DFT results

According to HSE06 on r2SCAN geometries, an O atom (bonded to 1 In, 1 Ga and 1 Zn; 1.74 Å from the defect) at interstitial H (charge +1; as a hydroxyl; nearest metals Ga at 2.3 Å, Ga at 2.7 Å, Zn at 2.7 Å, In at 2.8 Å and Zn at 3.0 Å) in non-crystalline InGaZnO4 formed by cooling at 270 kelvin per picosecond (remark: such values missed their lab check; a learned potential made the glass) has a ¹⁷O C_Q of -4.27 MHz.